Simulation summary

| formula | system | functional | remark | energy change from the stoichiometric interface (relative to O2 and N2 at 0 K, uncorrected) [eV per O replaced] |
|---|---|---|---|---|
| polar Pca2_1 Hf0.5Zr0.5O2(001) slab between the Ti faces of two TiN(111) electrodes shorted together | 8 cation planes thick, ordered alloy, rock-salt TiN strained to fit the film, abrupt single-domain model, polarization counted from cubic fluorite, with 1/2 O removed and 1/2 N added for each outermost cation at its top interface, polarized toward the top interface | r²SCAN+rVV10 | not checked against measurements; the film became distorted at an interface; the reference film became distorted at an interface; includes any change in the interface's reconstruction | 1.78 |